Computed values

- Ni2Si in Pnma, migration of the Sb interstitial, b is the shortest and c the longest lattice vector: r2SCAN meta-GGA QTAIM charge of Sb in the ground-state configuration 0.36 e, local magnetic moment on Sb in the most stable configuration 0 μB, ground-state relaxation volume 28.2 Å3, nearest antimony-nickel separation in the lowest-energy state 2.41 Å, nearest antimony-silicon separation in the lowest-energy state 3.07 Å
- Sb atom inserted into amorphous La2O3, charge state +2, averaged over the lowest-energy site in each cell: r2SCAN meta-GGA (remark: a learned potential made the glass) Bader charge of Sb 1.22 e, N↑ − N↓ 1 μB
- Ta in Im-3m, Sb on Ta's site: r2SCAN meta-GGA Bader charge on Sb -1.02 e, Sb magnetic moment 0 μB, relaxation volume ΔV_rel 2.8 Å3, minimum Sb-Ta distance 2.94 Å
- Sb atom inserted into amorphous Ru46W28N26, relaxation started from the biggest holes in the network, averaged over sites: r2SCAN meta-GGA (remark: a learned potential made the glass) atoms-in-molecules (AIM) charge on Sb at the saddle of the easiest diffusion jump 0.35 e, Sb Bader volume in the transition state for the lowest-barrier migration hop 19.2 Å3, Sb magmom at the transition state of the easiest hop 0 μB, nearest-neighbor distance of Sb at the saddle point of the lowest-barrier hop 2.51 Å
- α-cristobalite SiO2(101) with 4.9 single silanols per nm², Sb atom (in C6H18BiClSbSi2; bonded to 2 Si and Bi) of the adsorbed product of the step O-BiCl2* + Sb(SiMe3)3 → O-BiCl(Sb(SiMe3)2)* + SiMe3Cl (earlier: BiCl3 binds at O-H and loses Cl as HCl), coverage 0.61 per nm²: r2SCAN on r2SCAN+rVV10 geometries (remark: the product may have lower forms) Q_Bader of Sb (ground state) -0.50 e
- HfC in Fm-3m, single additional Sb atom, on a C site, having kicked out the C atom: r2SCAN meta-GGA Bader charge on Sb -0.96 e, Sb magnetic moment 0 μB, relaxation volume ΔV_rel 33.0 Å3, minimum Sb-Hf distance 2.57 Å, minimum Sb-C distance 2.71 Å
- bare (111)-oriented copper surface, Sb atom (bonded to 3 N, and to 2 Cu of the surface) of intact adsorbed Sb(NMe2)3, coverage 1.14 × 10¹⁴ cm⁻²: r2SCAN on r2SCAN+rVV10 geometries Q_Bader of Sb (ground state) 1.12 e, Q_Bader of Sb (final state, incl. core-hole charge) 1.04 e, adsorbate's uptake of Bader electrons in response to core ionisation (overstates the charge transfer) 0.97